Simulation summary

When Al₃Ga₃InP₄Sb₃ in Cm is calculated with DFT (LDA) (remark: doubtful: it includes the strain energy of another functional's geometry), the E_form is -0.26 eV atom⁻¹.

We ran SevenNet-l3i5 (machine-learned potential) on CuHfNbTi in P4mm (remark: doubtful: it relaxed to a cell whose proportions differ from the given one's by over 8%) and found that its E_form is -0.07 eV atom⁻¹.

We ran vdW-DF2 on GaVZn₂ in P4/mmm and found that its min. optical phonon freq. at Γ (imag. as negative) is 120.4 cm-1.

When CGa₂LaMn₂ in P4/mmm is calculated with MACE-MPA-0 (machine-learned potential), the atomic volume is 15.3 Å^3/atom.

When Cu₂MgS₄Si in I-42m (biaxially strained by +1.5% in the (001) plane) is calculated with DFT-PBEsol, the strain energy per atom is 2.409 meV atom⁻¹ and the average of the two in-plane principal stresses (tension taken as positive) is 1.400 GPa.

We ran r2SCAN+D3(BJ) on BiClSe in Pmmn and found that its min. optical phonon freq. at Γ (imag. as negative) is -52.30 cm-1.

When Al3GaS2Te4 in P1 is calculated with DFT-HSE06, the computed energy gap is 2.76 eV.

We ran DFT-PBEsol on Ca₂CoO₂Se₂Zn in P3m1 (remark: not the ground state) and found that its compression modulus is 69 GPa.